First-principles data

TiCdCs₂O₄ in #82; r²SCAN; volumetric mass density 5.003 g/cm³; mean nearest-neighbour (NN) spacing 2.184 Å; lattice parameter along the a axis 6.247 Å; unit-cell edge length c 8.338 Å; average nearest-neighbor distance at the 4-coordinate Cs site 3.093 Å
Ti4TaGe5 in P4/mmm; GGA-PBEsol; reflectivity at 589 nm 65.20 %; RI at 589 nm 2.523; 589 nm extinction coefficient 4.073; 193 nm extinction coefficient 2.842
SnK₂MgS₄ in #111, cell parameters taken from MgAg₂SnS₄; r2SCAN0; theoretical band-gap energy 3.80 eV
ordered Cs₀.₇₅Rb₀.₂₅Cl in #229; PET-MAD-S 1.6 (machine-learned potential); ΔEf -2.25 eV per atom
InN in F-43m; HSE06; theoretical direct band gap 0.532 eV; vs observed: band gap 0.61 eV (zincblende, direct)
Y₂O in #164, cell parameters taken from Sc₂O; GGA-PBEsol; elastic stiffness constant C13 145.4 GPa; elastic stiffness constant C33 251.8 GPa; elastic stiffness constant C44 11.84 GPa; polycrystalline Poisson's ratio ν (Hill average) 0.410
VZr₅C₆ in #12; GGA-PBEsol; volume per atom 12.1 Å³ per atom
Ag₅Te₂Cl in #12; GGA-PBEsol (remark: doubtful: it relaxed to a cell whose proportions differ from the given one's by over 8%); hole eff. mass (directional harmonic avg.) 0.452 m₀